Task: estimate the PET-MAD-S 1.6 (machine-learned potential) result for HfTi2NbN4 in P2/m.
Answer: softest optical mode frequency at q = 0 (negative if unstable) -130.3 cm⁻¹

Q: What does r²SCAN give for BaAgBi in P63/mmc (0.5 GPa)?
A: The softest optical mode frequency at q = 0 (negative if unstable) is 37.38 cm⁻¹.

Task: estimate the MACE-MPA-0 (machine-learned potential) result for LiAgCSe3 in Cc.
Answer: softest optical mode frequency at q = 0 (negative if unstable) 26.51 cm⁻¹

Q: What does PET-OMat-S (machine-learned potential) give for CuInB2C2 in P-3m1?
A: The softest optical mode frequency at q = 0 (negative if unstable) is -97.10 cm⁻¹.

Q: What does GFN1-xTB (tight binding) give for TaW2MoSe8 in Pmm2?
A: The softest optical mode frequency at q = 0 (negative if unstable) is 18.99 cm⁻¹.

Task: estimate the RPBE result for RhCoAl2 in P4/mmm (uniaxial strain ∥ [100]: +1.5%).
Answer: softest optical mode frequency at q = 0 (negative if unstable) 151.4 cm⁻¹

Task: estimate the MACE-MPA-0 (machine-learned potential) result for KScZr2O6 in Pmm2.
Answer: softest optical mode frequency at q = 0 (negative if unstable) -166.2 cm⁻¹

Task: estimate the PBE result for delta-titanium hydride.
Answer: softest optical mode frequency at q = 0 (negative if unstable) 1108 cm⁻¹

Task: estimate the PBE result for LaRu3Si2 in P6/mmm ([0001] axis strained by +3%, remaining dimensions unchanged).
Answer: softest optical mode frequency at q = 0 (negative if unstable) -55.33 cm⁻¹

Task: estimate the GFN1-xTB (tight binding) result for silicon in C2/m (-0.8% isotropic strain within the (001) plane).
Answer: softest optical mode frequency at q = 0 (negative if unstable) 87.39 cm⁻¹

Task: estimate the PBEsol result for YAgTe2 in P-421m (uniaxial strain ∥ [110]: -1%).
Answer: softest optical mode frequency at q = 0 (negative if unstable) 45.25 cm⁻¹

Task: estimate the PET-OMAD-S (machine-learned potential) result for hexagonal tungsten carbide in P-6m2.
Answer: softest optical mode frequency at q = 0 (negative if unstable) 626.7 cm⁻¹

Task: estimate the PBE result for AgNO3 in R-3c.
Answer: softest optical mode frequency at q = 0 (negative if unstable) -50.76 cm⁻¹

As measured, ZnS (phase not stated) has an electronic permittivity of 5.2 and a refractive index of 2.3 (visible spectrum). As measured, ZnS (wurtzite, P63mc) has a size of the birefringence of 0.004 (single crystal, at 1400 nm).
Task: estimate the PBEsol result for 4H-zinc sulfide.
Answer: softest optical mode frequency at q = 0 (negative if unstable) 56.89 cm⁻¹, ⟨ε_∞⟩ 6.031, orientationally averaged refractive index in the long-wavelength limit 2.456 and double refraction (n_e − n_o) 0.012

Task: estimate the LDA result for Pb2HfZrO6 in P4/mmm (16 GPa).
Answer: softest optical mode frequency at q = 0 (negative if unstable) -158.4 cm⁻¹

Task: estimate the PET-OMAD-S (machine-learned potential) result for Ag6ZnAl in P4/mmm.
Answer: softest optical mode frequency at q = 0 (negative if unstable) 72.93 cm⁻¹

Task: estimate the PBE result for Zr2Cd in I4/mmm.
Answer: softest optical mode frequency at q = 0 (negative if unstable) 94.40 cm⁻¹

Task: estimate the PBE result for LaPtSb in P-6m2.
Answer: softest optical mode frequency at q = 0 (negative if unstable) -40.06 cm⁻¹

Q: What does PBEsol give for scandium thiophosphate in I-4?
A: The softest optical mode frequency at q = 0 (negative if unstable) is 102.0 cm⁻¹.

Task: estimate the PBEsol result for lithium tantalate in Cmcm (-1% isotropic strain within the (100) plane).
Answer: softest optical mode frequency at q = 0 (negative if unstable) 68.06 cm⁻¹

Task: estimate the r2SCAN+rVV10 result for PbZnTe2 in P63mc.
Answer: softest optical mode frequency at q = 0 (negative if unstable) 19.24 cm⁻¹

Task: estimate the MACE-MPA-0 (machine-learned potential) result for Eu2SnTiO6 in P4/mmm.
Answer: softest optical mode frequency at q = 0 (negative if unstable) -43.94 cm⁻¹

Task: estimate the MACE-MPA-0 (machine-learned potential) result for Sr3PbTi2O9 in P-3m1.
Answer: softest optical mode frequency at q = 0 (negative if unstable) -107.9 cm⁻¹

Q: What does PET-OMat-S (machine-learned potential) give for ZrVN2 in R-3m?
A: The softest optical mode frequency at q = 0 (negative if unstable) is 155.9 cm⁻¹.

Q: What does PET-OMat-S (machine-learned potential) give for LuCuNI in P3m1?
A: The softest optical mode frequency at q = 0 (negative if unstable) is 37.93 cm⁻¹.

Task: estimate the GFN1-xTB (tight binding) result for Al5PAs4 in R3m.
Answer: softest optical mode frequency at q = 0 (negative if unstable) 39.22 cm⁻¹

Task: estimate the PET-OMat-S (machine-learned potential) result for magnesium metastannate in R3c (uniaxial strain ∥ [0001]: -2%).
Answer: softest optical mode frequency at q = 0 (negative if unstable) 182.3 cm⁻¹

Task: estimate the PET-MAD-S 1.6 (machine-learned potential) result for ScAl5N6 in P3m1.
Answer: softest optical mode frequency at q = 0 (negative if unstable) 84.07 cm⁻¹

Q: What does optB88-vdW give for WMoSe4 in P-6m2?
A: The softest optical mode frequency at q = 0 (negative if unstable) is 21.98 cm⁻¹.

Task: estimate the PBEsol result for GaAl4Sb5 in Imm2 (-0.75% isotropic strain within the (100) plane).
Answer: softest optical mode frequency at q = 0 (negative if unstable) 48.19 cm⁻¹

Q: What does PET-MAD-S 1.6 (machine-learned potential) give for W3Re in P2/m?
A: The softest optical mode frequency at q = 0 (negative if unstable) is 100.7 cm⁻¹.

Q: What does r²SCAN give for MgAl2 in P-3m1 (at the lattice parameters of CdAl2)?
A: The softest optical mode frequency at q = 0 (negative if unstable) is 122.7 cm⁻¹.